Simulation summary

According to GGA-PBE, LiCo3Fe3Si3Ge in R3m has a volume per atom of 11.8 A^3/atom.
According to GGA-PBEsol, Mg₄In₈SbAs₃ in No. 8 has a volume per atom of 24.7 A^3/atom.